{"compound": "diiron phosphide (100) surface", "space_group": "Pnma, #62", "system": "11.0 Å film", "method": "DFT (PBEsol)", "magnetization M [μB/atom]": 0.90}
{"compound": "SrCrMn2F8 (100) surface", "space_group": "Cmmm, #65", "system": "3.5 Å film", "method": "DFT (PBEsol)", "remark": "not the ground state", "magnetization M [μB/atom]": 1.10}
{"compound": "FeCu2Al4 (0001) surface", "space_group": "R-3m, #166", "system": "13.2 Å film", "method": "WC", "magnetization M [μB/atom]": 0.10}
{"compound": "Mn4AlC2As", "space_group": "P-6m2", "system": "(11-20) surface, 5.8 Å film", "method": "DFT (PBEsol)", "magnetization M [μB/atom]": 0.95}
{"compound": "MnAu2Sn6 (110) surface", "space_group": "Immm, #71", "system": "11.1 Å film", "method": "DFT (r2SCAN)", "magnetization M [μB/atom]": 0.41}
{"compound": "Na3SbCo2O6", "space_group": "C2/m", "system": "(010) surface, 4.5 Å film", "method": "BLYP", "magnetization M [μB/atom]": 0.50}
{"compound": "UIr2Si2", "space_group": "P4/nmm, #129", "method": "hybrid DFT (HSE06)", "remark": "not the ground state", "magnetization M [μB/atom]": 0.46}
{"compound": "U2Fe2Sn (100) surface", "space_group": "P4/mbm, #127", "system": "3.6 Å film", "method": "DFT (LDA)", "magnetization M [μB/atom]": 0.62}
{"compound": "SrAgVTe3", "space_group": "P21/m", "system": "(010) surface, 4.2 Å film", "method": "DFT (r2SCAN)", "magnetization M [μB/atom]": 0.33}
{"compound": "TaNb3Fe4Co4Ga4", "space_group": "P-43m, #215", "method": "DFT (PBEsol)", "magnetization M [μB/atom]": 0.25}
{"compound": "Sc4TiIn5 (110) surface", "space_group": "P4/mmm, #123", "system": "6.6 Å film", "method": "hybrid DFT (HSE06)", "magnetization M [μB/atom]": 0.09}
{"compound": "AgCrTe2 (11-20) surface", "space_group": "R-3m, #166", "system": "3.9 Å film", "method": "DFT (LDA)", "magnetization M [μB/atom]": 0.75}
{"compound": "PdNiCu2", "space_group": "R-3m, #166", "method": "DFT (r2SCAN)", "magnetization M [μB/atom]": 0.10}
{"compound": "CrPdP", "space_group": "P-62m", "system": "(10-10) surface, 10.9 Å film", "method": "HISS", "magnetization M [μB/atom]": 1.10}
{"compound": "YFeB", "space_group": "P4/nmm, #129", "method": "DFT (r2SCAN)", "magnetization M [μB/atom]": 0.38}
{"compound": "U2N2Te (101) surface", "space_group": "I4/mmm, #139", "system": "7.3 Å film", "method": "hybrid DFT (HSE06)", "magnetization M [μB/atom]": 0.80}